Calculations on NiAu$_2$(110) [I4/mmm] (4.0 Å film) with PBEsol+SOC yield a magnetic moment of 0.16 μB/atom.